DFT results

- monoclinic FeCsO2 (space group #4): r²SCAN noncollinear (NCL) energy gain ΔE vs. the lowest collinear (CL) state 24.9 meV per magnetic atom, energy lowering due to spin noncollinearity with the structure frozen 20.1 meV per magnetic atom, energy lowering from the most stable planar or collinear to a non-coplanar spin structure 0.0 meV per magnetic atom, energy lowering from the trial's own spin structure to the most stable one found, whether collinear or non-collinear 24.9 meV per magnetic atom, angle between the nearest non-collinear spins 135 deg, net magnetic moment per magnetic atom with unconstrained spin directions 0.00 μB
- tetragonal MgCu3Ge2O8 (space group #96): r²SCAN+U noncollinear (NCL) energy gain ΔE vs. the lowest collinear (CL) state 0.0 meV per magnetic atom, energy lowering due to spin noncollinearity with the structure frozen 0.0 meV per magnetic atom, energy lowering from the most stable planar or collinear to a non-coplanar spin structure 0.0 meV per magnetic atom, energy lowering from the trial's own spin structure to the most stable one found, whether collinear or non-collinear 2.7 meV per magnetic atom, net magnetic moment per magnetic atom with unconstrained spin directions 0.33 μB, magnetisation with non-collinear order allowed 0.08 T
- orthorhombic Mn3B4 (space group #71): LDA noncollinear (NCL) energy gain ΔE vs. the lowest collinear (CL) state 0.0 meV per magnetic atom, energy lowering due to spin noncollinearity with the structure frozen 0.0 meV per magnetic atom, energy lowering from the most stable planar or collinear to a non-coplanar spin structure 0.0 meV per magnetic atom, energy lowering from the trial's own spin structure to the most stable one found, whether collinear or non-collinear 8.0 meV per magnetic atom, net magnetic moment per magnetic atom with unconstrained spin directions 0.70 μB, magnetisation with non-collinear order allowed 0.43 T
- FeRhO3 (space group P63/mmc): r²SCAN+U noncollinear (NCL) energy gain ΔE vs. the lowest collinear (CL) state 17.7 meV per magnetic atom, energy lowering due to spin noncollinearity with the structure frozen 22.7 meV per magnetic atom, energy lowering from the most stable planar or collinear to a non-coplanar spin structure 0.0 meV per magnetic atom, energy lowering from the trial's own spin structure to the most stable one found, whether collinear or non-collinear 17.7 meV per magnetic atom, angle between the nearest non-collinear spins 120 deg, net magnetic moment per magnetic atom with unconstrained spin directions 0.00 μB
- monoclinic Fe6Bi5CsO17 (space group #5): r²SCAN+rVV10 noncollinear (NCL) energy gain ΔE vs. the lowest collinear (CL) state 10.8 meV per magnetic atom, energy lowering due to spin noncollinearity with the structure frozen 7.9 meV per magnetic atom, energy lowering from the most stable planar or collinear to a non-coplanar spin structure 1.3 meV per magnetic atom, energy lowering from the trial's own spin structure to the most stable one found, whether collinear or non-collinear 10.8 meV per magnetic atom, angle between the nearest non-collinear spins 125 deg, net magnetic moment per magnetic atom with unconstrained spin directions 0.00 μB
- monoclinic Ta7Cr3O19 (space group #6): r²SCAN noncollinear (NCL) energy gain ΔE vs. the lowest collinear (CL) state 0.0 meV per magnetic atom, energy lowering due to spin noncollinearity with the structure frozen 0.0 meV per magnetic atom, energy lowering from the most stable planar or collinear to a non-coplanar spin structure 0.0 meV per magnetic atom, energy lowering from the trial's own spin structure to the most stable one found, whether collinear or non-collinear 0.0 meV per magnetic atom, net magnetic moment per magnetic atom with unconstrained spin directions 0.00 μB, magnetisation with non-collinear order allowed 0.00 T
- tetragonal NiMn3 (space group #115): r²SCAN noncollinear (NCL) energy gain ΔE vs. the lowest collinear (CL) state 20.8 meV per magnetic atom, energy lowering due to spin noncollinearity with the structure frozen 28.6 meV per magnetic atom, energy lowering from the most stable planar or collinear to a non-coplanar spin structure 0.0 meV per magnetic atom, energy lowering from the trial's own spin structure to the most stable one found, whether collinear or non-collinear 23.2 meV per magnetic atom, angle between the nearest non-collinear spins 120 deg, net magnetic moment per magnetic atom with unconstrained spin directions 0.00 μB
- orthorhombic Mn4SiB2 (space group #65): r²SCAN noncollinear (NCL) energy gain ΔE vs. the lowest collinear (CL) state 0.0 meV per magnetic atom, energy lowering due to spin noncollinearity with the structure frozen 0.0 meV per magnetic atom, energy lowering from the most stable planar or collinear to a non-coplanar spin structure 0.0 meV per magnetic atom, energy lowering from the trial's own spin structure to the most stable one found, whether collinear or non-collinear 0.0 meV per magnetic atom, net magnetic moment per magnetic atom with unconstrained spin directions 0.00 μB, magnetisation with non-collinear order allowed 0.00 T
- NaCa3MgAlIr2O12 (space group I41/a): r²SCAN noncollinear (NCL) energy gain ΔE vs. the lowest collinear (CL) state 3.5 meV per magnetic atom, energy lowering due to spin noncollinearity with the structure frozen 3.9 meV per magnetic atom, energy lowering from the most stable planar or collinear to a non-coplanar spin structure 0.0 meV per magnetic atom, energy lowering from the trial's own spin structure to the most stable one found, whether collinear or non-collinear 31.7 meV per magnetic atom, angle between the nearest non-collinear spins 142 deg, net magnetic moment per magnetic atom with unconstrained spin directions 0.33 μB